r2SCAN meta-GGA gives tetragonal Mg₂Pt₉Zn intermetallic [P4/mmm, no. 123] an interband ε2 (0.5 eV) of 50, an interband ε2 (0.75 eV) of 36, an interband ε2 (1 eV) of 38, an interband ε2 (1.25 eV) of 38, an interband ε2 (1.5 eV) of 31 and an interband ε2 (2 eV) of 24.
r2SCAN meta-GGA predicts that FeSi2 [P4/mmm] has an interband ε2 (3 eV) of 12 and an interband ε2 (5 eV) of 18.
r2SCAN meta-GGA predicts that orthorhombic ScNiZn intermetallic [Cmcm, no. 63] has an interband ε2 (0.5 eV) of 53, an interband ε2 (0.75 eV) of 35, an interband ε2 (1 eV) of 30, an interband ε2 (1.25 eV) of 21, an interband ε2 (1.5 eV) of 21 and an interband ε2 (2 eV) of 13.
r2SCAN meta-GGA predicts that tetragonal Ti₂Ag intermetallic [I4/mmm, no. 139] has an interband ε2 (0.5 eV) of 21, an interband ε2 (0.75 eV) of 39, an interband ε2 (1 eV) of 34, an interband ε2 (1.25 eV) of 31, an interband ε2 (1.5 eV) of 33 and an interband ε2 (2 eV) of 28.
r2SCAN meta-GGA predicts that trigonal Y₂RhPt₃In₂ intermetallic [P3m1, no. 156] has an interband ε2 (0.5 eV) of 95, an interband ε2 (0.75 eV) of 61, an interband ε2 (1 eV) of 36, an interband ε2 (1.25 eV) of 22, an interband ε2 (1.5 eV) of 19 and an interband ε2 (2 eV) of 15.
r2SCAN meta-GGA gives tetragonal Sr₂Pt₄ZnAl₃ intermetallic [P4̄m2, no. 115] an interband ε2 (0.5 eV) of 62, an interband ε2 (0.75 eV) of 54, an interband ε2 (1 eV) of 37, an interband ε2 (1.25 eV) of 26, an interband ε2 (1.5 eV) of 19 and an interband ε2 (2 eV) of 15.
r2SCAN meta-GGA gives monoclinic La₂PtAg intermetallic [P2₁/m, no. 11] an interband ε2 (0.5 eV) of 66, an interband ε2 (0.75 eV) of 38, an interband ε2 (1 eV) of 31, an interband ε2 (1.25 eV) of 22, an interband ε2 (1.5 eV) of 17 and an interband ε2 (2 eV) of 10.
r2SCAN+rVV10 predicts that rhombohedral CaYbAsCl [R3m, no. 160] has an interband ε2 (0.5 eV) of 9.4, an interband ε2 (0.75 eV) of 6.1, an interband ε2 (1 eV) of 4.8, an interband ε2 (1.25 eV) of 2.7, an interband ε2 (1.5 eV) of 2.0 and an interband ε2 (2 eV) of 2.0.
r2SCAN+rVV10 predicts that monoclinic Sc₃SbTe₂ [C2/c, no. 15] has an interband ε2 (3 eV) of 9.1 and an interband ε2 (5 eV) of 7.6.
r2SCAN meta-GGA gives monoclinic W₂Rh₂Pt intermetallic [C2/c, no. 15] an interband ε2 (0.5 eV) of 121, an interband ε2 (0.75 eV) of 73, an interband ε2 (1 eV) of 57, an interband ε2 (1.25 eV) of 48, an interband ε2 (1.5 eV) of 39 and an interband ε2 (2 eV) of 35.
r2SCAN meta-GGA gives tetragonal BaAl₁₁ intermetallic [I4₁/amd, no. 141] an interband ε2 (0.5 eV) of 244, an interband ε2 (0.75 eV) of 141, an interband ε2 (1 eV) of 95, an interband ε2 (1.25 eV) of 62, an interband ε2 (1.5 eV) of 47 and an interband ε2 (2 eV) of 24.
r2SCAN meta-GGA predicts that orthorhombic calcium nickel tin germanide (Ca₂Ni₃SnGe) [Pmma, no. 51] has an interband ε2 (0.5 eV) of 51, an interband ε2 (0.75 eV) of 31, an interband ε2 (1 eV) of 26, an interband ε2 (1.25 eV) of 34, an interband ε2 (1.5 eV) of 23 and an interband ε2 (2 eV) of 14.